Simulation summary

1. TlSe-type InGaSe2 (I4/mcm), ε = +2.4% along [110], all other strain components zero: hybrid DFT (HSE06) calculated minimum direct energy gap 0.418 eV, total energy per atom referenced to zero strain 1.820 meV atom⁻¹, longitudinal stress in uniaxial tension (+) or compression (−) 0.901 GPa